Calculated properties

Task: estimate the PBEsol ΔSCF on r2SCAN+rVV10 geometries result for a Br atom (bonded to Ti) of intact adsorbed TiBr4 on Ru(0001), with a quarter layer of O in hcp hollows (2×2) (coverage 0.99 per nm²) (remark: its lab check passed, but had no case like this; partly dissociated, with a bond stretched by over 18%; at best metastable, as a reacted form is lower; a bond of the surface opens).
Answer: core-level Br 3d5/2 binding energy (from the Fermi level, calibrated to one measured line) 68.39 eV

Task: estimate the G₀W₀@r2SCAN + r2SCAN relaxation energies result for Pb_Zn in cubic ZnS (remark: spin-orbit coupling matters here, and is left out; the host's gap may be too narrow; not converged with the cell's size; not checked against measurements).
Answer: transition level above valence band (+2/+1) 0.75 eV and transition level above valence band (+1/0) 1.36 eV

Task: estimate the G0W0@ωB97X-D3(BJ)//ωB97X-D3(BJ) result for gaseous GaCl2(NEtMe) (name: dichloro(ethylmethylamido)gallium) (remark: not checked against measurements).
Answer: binding energy of occupied level 20 (counted from the highest, with levels of like energy grouped) 27.3 eV and binding energy of occupied level 21 (counted from the highest, with levels of like energy grouped) 28.2 eV

Q: What does PBEsol on rescaled r2SCAN geometries give for the substitutional Cu-Cl pair (both on Mo sites) in Mo (Im-3m, #229) (108-site supercell, r = 2.40 Å, lattice-site spacing 2.73 Å, no neighbours of the host in common) (remark: the same calculation in r2SCAN missed its lab check on indium's pairs in Cu and Ag)?
A: The binding energy (positive if they attract) is 0.103 eV.

Q: What does r²SCAN give for a Zn atom (bonded to 4 O; 2.16 Å from the defect) at an O vacancy (charge +2; the missing O was bonded to 2 Ga and 1 Zn; nearest metals Zn at 2.2 Å, In at 2.5 Å, Ga at 2.7 Å, Ga at 3.0 Å and Zn at 3.2 Å) in a-In–Ga–Zn–O with cation ratio In:Ga:Zn = 2:3:1 (remark: such values missed their lab check; a learned potential made the glass)?
A: The quadrupole coupling C_Q of ⁶⁷Zn is 25.7 MHz and the field-gradient asymmetry η is 0.26.

Q: What does LAK ΔSCF on r2SCAN geometries give for an O atom (neighbours Zn at 1.91 Å (which has 4 O), Zn at 1.96 Å (4 O), Zn at 2.02 Å (4 O), Zn at 2.02 Å (3 O); 2.6 Å from the defect) at an O vacancy holding one H (charge -1; as H on metal; the missing O was bonded to 4 Zn; nearest metals Zn at 1.7 Å, Zn at 1.8 Å, Zn at 1.9 Å, Zn at 2.1 Å and Zn at 3.2 Å) in In-Zn-O in the amorphous phase (In:Zn at. ratio 1:5) (remark: not checked against measurements; a learned potential made the glass; it may ionize in a larger cell; metals trap two of the electrons, and in HSE06 such forms are almost never as stable as charge +1; without the cell's charged background, about 0.2 eV higher per unit of positive charge)?
A: The core-level O 1s binding-energy shift (relative to its element's mean in the defect-free film) is -0.16 eV.

Q: What does r2SCAN on HSE06 geometries give for a nearest-neighbor Y_Hf–v_O pair in o-HfO2 (Pca21, #29) (charge 0, spin 1/2, on the O site with 3 Hf at a mean 2.10 Å, about C1 symmetry, nucleus: O with 3 Hf at 2.02 to 2.21 Å, 4.02 Å from the atom with the most spin) (remark: the electron may be partly the host's own; in a test radical the isotropic part was over 25% off the all-electron value)?
A: The isotropic ¹⁷O hyperfine coupling a is -10.0 MHz and the axial ¹⁷O hyperfine coupling b (A∥ = a + 2b) is -2.49 MHz.

Q: What does HSE give for a nearest-neighbor P_Si–Y_Hf pair in hafnon (HfSiO4) (charge +1, spin 1/2, about Cs symmetry, nucleus: O with 1 Si at 1.63 Å and 2 Hf at 2.13 to 2.26 Å, 2.7 Å from the atom with the most spin, mean of 2 alike)?
A: The isotropic ¹⁷O hyperfine coupling a is -5.19 MHz, the axial ¹⁷O hyperfine coupling b (A∥ = a + 2b) is -7.53 MHz, the quadrupole coupling eQVzz/h of ¹⁷O is -2.52 MHz, the field-gradient asymmetry η is 0.76, the net spin on the atom (in its Voronoi cell) is 0.042 electrons and the net s spin on the atom (in its PAW sphere) is 0.001 electrons.